Computed values

| formula | symmetry | case | theory | volume per atom [Å^3/atom] |
|---|---|---|---|---|
| Zn4GeAs4 | #1 | - | r2SCAN | 21.3 |
| Zr4MoSi3 | #140 | - | PBEsol | 17.7 |
| Zr2TaBeB5 | #156 | - | r2SCAN | 10.2 |
| KIrO2 | #194 | - | r2SCAN | 12.9 |
| Mo8Ir | #162 | spin-restricted | r2SCAN | 15.5 |
| CaPr3Zn2 | #123 | - | r2SCAN | 30.2 |
| GaAsHI | #156 | - | HSE06+D3 | 23.7 |
| LiYVWO6 | #146 | - | r2SCAN+U | 11.4 |